DFT (PBEsol) run on B-type Y2O3(001) slab, 22.5 Å thick finished: conduction band minimum below the vacuum level = 1.50 eV [experiment: Y2O3 (Ia-3): electron affinity 1.84 eV]
DFT (PBEsol) run on monoclinic AgZnGaS3(010) slab (Cm), 3.8 Å thick finished: conduction band minimum below the vacuum level = 3.65 eV
DFT (LDA) run on V2SiN2S2 (P-6m2), (11-20) surface, 6.0 Å film finished: conduction band minimum below the vacuum level = 5.63 eV
TASK run on rhombohedral SnS2 (R-3m), two-dimensional structure, 2L finished: conduction band minimum below the vacuum level = 4.86 eV [experiment: SnS2 (P-3m1): electron affinity 4.16 eV (single crystal, 300 K, slight surface contamination, possible band bending, XPS and IPES)]
DFT (PBEsol) run on tetragonal KInTe2(100) slab (I4/mcm), 8.6 Å thick finished: conduction band minimum below the vacuum level = 3.85 eV
HISS+SOC run on monoclinic La2CrO6(001) slab (C2/c), 16.0 Å thick finished: conduction band minimum below the vacuum level = 2.68 eV
DFT (r2SCAN) run on In2Te3 (R-3c), (0001) surface, 10.0 Å film finished: conduction band minimum below the vacuum level = 5.31 eV
DFT (r2SCAN) run on orthorhombic Cs2PbBrI3(001) slab (Immm), 9.5 Å thick finished: conduction band minimum below the vacuum level = 2.98 eV
HSE06+D3 run on rhombohedral Nb2Mo2O11 (R-3m), two-dimensional structure, 2L finished: conduction band minimum below the vacuum level = 6.17 eV
DFT (r2SCAN) run on monoclinic Pb2HgO2Cl2(010) slab (C2/m), 3.9 Å thick finished: conduction band minimum below the vacuum level = 3.00 eV
HSE06+D3(BJ) run on trigonal ZrW2O8 (P-3m1), two-dimensional structure, 2L finished: conduction band minimum below the vacuum level = 5.23 eV
HISS+SOC run on Rb2AgNbS4, (010) surface slab, thickness of about 14 Å, with substitution of the outermost S by Te finished: conduction band minimum below the vacuum level = 3.29 eV